transition-state theory on ωB97M-V//r²SCAN+rVV10 run on amorphous HfO₂ with 6.7 OH/nm², reaction O-H* + Hf(NMe2)4 → O-Hf(NMe2)3* + HNMe2 (Hf(NMe2)4 = tetrakis(dimethylamido)hafnium) at a full inhibitor layer of isopropanol (bound by iPrOH + OH* → C3H7O* + H2O; 5.0 per nm²), surface cell area 1.19 nm², p = 10 Pa (remark: not checked against measurements; from a constrained structure, not a true saddle; one patch of a glass that a learned potential made; with estimated vibrations) finished: log10(k/s⁻¹) from the adsorbed state at 250 °C = -33.0
transition-state theory on optB88-vdW//r²SCAN+rVV10 run on SiOCH model surface of methylated a-SiO₂ (2.8 Si-CH₃/nm², 1.4 OH/nm²), reaction O-H* + AlH3(NMe3) → O-AlH2(NMe3)* + H2 (AlH3(NMe3) = trihydrido(trimethylamine)aluminium) at a full inhibitor layer of (dimethylamino)trimethylsilane (bound by SiMe3(NMe2) + H* → SiC3H9* + C2H7N; 0.7 per nm²), surface cell area 1.45 nm², p = 10 Pa (remark: not checked against measurements; one patch of a glass that a learned potential made; the slab may have a lower form; with estimated vibrations) finished: log10(k/s⁻¹) from the adsorbed state at 250 °C = -2.2
transition-state theory on optB88-vdW//r²SCAN+rVV10 run on bare W(110), reaction MoCp2H2 → MoH(C5H5)2* + H* (MoCp2H2 = bis(cyclopentadienyl)dihydridomolybdenum) at a full inhibitor layer of bis(dimethylamino)dimethylsilane (bound by SiMe2(NMe2)2 → SiC4H12N* + C2H6N*; 1.3 per nm²), 1.48 nm² cell, gas at 10 Pa (remark: not checked against measurements; from a constrained structure, not a true saddle; the inhibitors move aside, over an unknown barrier; the top may be a constrained point on the way into the layer; with estimated vibrations) finished: log10(k/s⁻¹) from the adsorbed state at 250 °C = -9.2
transition-state theory on optB88-vdW//r²SCAN+rVV10 run on bare Cu(111), reaction Ru(dmpd)2 → C14H21Ru* + H* (by C-H scission; Ru(dmpd)2 = bis(2,4-dimethylpentadienyl)ruthenium) at a full inhibitor layer of butanethiol (bound by BuSH → C4H9S* + ½ H2; 6.1 per nm²), 1.48 nm² cell, gas at 10 Pa (remark: not checked against measurements; a surface atom is drawn up, over an unknown barrier; from a constrained structure, not a true saddle; with estimated vibrations) finished: log10(k/s⁻¹) from the adsorbed state at 250 °C = -30.6